Calculated properties

Q: What does r2SCAN+U+rVV10 give for MnPa6Br15 (Im-3m)?
A: The Fermi-level density of states g(E_F) in the presence of SOC is 0.54 per eV per atom.

Q: What does r2SCAN shifted to the HSE06 gap give for Cs2Pd(SO4)2 (P-1)?
A: The long-wavelength refractive index is 1.62, the electronic dielectric constant is 2.64, the refractive index at a wavelength of 589 nm is 1.65, the long-wavelength birefringence is 0.130, the birefringence (λ = 589 nm) is 0.160 and the V_d is 29.